Simulation summary

Compound, Space group, Functional, Result, expt.
trigonal La₂Co₃, "P3̄m1, no. 164", r2SCAN + spin-orbit coupling, magnetic anisotropy constant 0.13 MJ/m³; magnetic anisotropy energy 0.032 meV per magnetic atom; magnetic anisotropy field 0.51 T; magnetic hardness parameter 0.63; bound on the energy product 84 kJ/m³; spin magnetisation 0.65 T, -
orthorhombic Mn₄CoRu, "Cmmm, no. 65", r2SCAN + spin-orbit coupling, magnetic anisotropy constant 0.074 MJ/m³; magnetic anisotropy energy 0.0073 meV per magnetic atom, -
hexagonal Y₃Co₇B₂, "P6₃/mmc, no. 194", r2SCAN + spin-orbit coupling, magnetic anisotropy constant -0.61 MJ/m³; magnetic anisotropy energy -0.086 meV per magnetic atom, -
YMn6Si6, P6/mmm, r2SCAN + spin-orbit coupling, magnetic anisotropy constant 0.25 MJ/m³; magnetic anisotropy energy 0.046 meV per magnetic atom, -
rhombohedral Sc₂VAl₃, "R3̄m, no. 166", r2SCAN + spin-orbit coupling, magnetic anisotropy constant 0.0034 MJ/m³; magnetic anisotropy energy 0.0023 meV per magnetic atom, -
hexagonal AuVSe₂, "P6₃/mmc, no. 194", r2SCAN + spin-orbit coupling, magnetic anisotropy constant -0.50 MJ/m³; magnetic anisotropy energy -0.26 meV per magnetic atom, -
RbCr(SeO4)2, P-3, r2SCAN + spin-orbit coupling, magnetic anisotropy constant 0.022 MJ/m³; magnetic anisotropy energy 0.025 meV per magnetic atom, -
orthorhombic Cr₂S₂BrCl, "Pmm2, no. 25", r2SCAN + spin-orbit coupling, magnetic anisotropy constant 0.023 MJ/m³; magnetic anisotropy energy 0.0092 meV per magnetic atom, -
Ba3CoO5, I4/mcm, r2SCAN + spin-orbit coupling, magnetic anisotropy constant 0.38 MJ/m³; magnetic anisotropy energy 0.37 meV per magnetic atom, -
orthorhombic LaCo₂Ga, "Pmma, no. 51", r2SCAN + spin-orbit coupling, magnetic anisotropy constant 0.61 MJ/m³; magnetic anisotropy energy 0.14 meV per magnetic atom, -
triclinic C₂₀H₂₂MnN₁₂O₄, "P1̄, no. 2", r2SCAN + spin-orbit coupling, magnetic anisotropy constant 0.0012 MJ/m³; magnetic anisotropy energy 0.0040 meV per magnetic atom, -
tetragonal TiMnFe₂, "P4/mmm, no. 123", r2SCAN + spin-orbit coupling, magnetic anisotropy constant 0.56 MJ/m³; magnetic anisotropy energy 0.061 meV per magnetic atom; magnetic anisotropy field 0.95 T; magnetic hardness parameter 0.57; bound on the energy product 435 kJ/m³, -
tetragonal ScCrRh₄Ga₂, "P4/mmm, no. 123", r2SCAN + spin-orbit coupling, magnetic anisotropy constant 0.076 MJ/m³; magnetic anisotropy energy 0.054 meV per magnetic atom, -
NaCrVSe4, Pm, r2SCAN + spin-orbit coupling, magnetic anisotropy constant 0.0025 MJ/m³; magnetic anisotropy energy 0.0013 meV per magnetic atom, -
Ca3MnN3, P63/m, r2SCAN + spin-orbit coupling, magnetic anisotropy constant -0.26 MJ/m³; magnetic anisotropy energy -0.18 meV per magnetic atom, -
tetragonal RhPd₉Cu₂, "P4/mmm, no. 123", r2SCAN + spin-orbit coupling, magnetic anisotropy constant 0.076 MJ/m³; magnetic anisotropy energy 0.082 meV per magnetic atom, -
tetragonal V₃Co₄Zn, "P4/mmm, no. 123", r2SCAN + spin-orbit coupling, magnetic anisotropy constant -0.052 MJ/m³; magnetic anisotropy energy -0.0077 meV per magnetic atom, -
orthorhombic V₃Ni₄Si₄, "Immm, no. 71", r2SCAN + spin-orbit coupling, magnetic anisotropy constant 0.092 MJ/m³; magnetic anisotropy energy 0.026 meV per magnetic atom, -
rhombohedral Y₂Co₃Ge, "R3̄m, no. 166", r2SCAN + spin-orbit coupling, magnetic anisotropy constant -0.21 MJ/m³; magnetic anisotropy energy -0.043 meV per magnetic atom, -
Ti3Fe8Sn, R3m, r2SCAN + spin-orbit coupling, magnetic anisotropy constant -0.13 MJ/m³; magnetic anisotropy energy -0.017 meV per magnetic atom, -
hexagonal Mn₄ZnSiC₂, "P6̄m2, no. 187", r2SCAN + spin-orbit coupling, magnetic anisotropy constant 0.12 MJ/m³; magnetic anisotropy energy 0.017 meV per magnetic atom, -
trigonal Fe₂Si, "P3̄m1, no. 164", r2SCAN + spin-orbit coupling, magnetic anisotropy constant -0.44 MJ/m³; magnetic anisotropy energy -0.058 meV per magnetic atom, -
Fe5Ge3, C2/c, r2SCAN + spin-orbit coupling, magnetic anisotropy constant 0.23 MJ/m³; magnetic anisotropy energy 0.030 meV per magnetic atom; magnetic anisotropy field 0.42 T; magnetic hardness parameter 0.39; bound on the energy product 319 kJ/m³, "Fe5Ge3 (hexagonal, P63/mmc): magnetic anisotropy constant = -0.5 MJ/m³ (298 K, K1)"
tetragonal NiPdAg, "P4/nmm, no. 129", r2SCAN + spin-orbit coupling, magnetic anisotropy constant -0.39 MJ/m³; magnetic anisotropy energy -0.10 meV per magnetic atom, -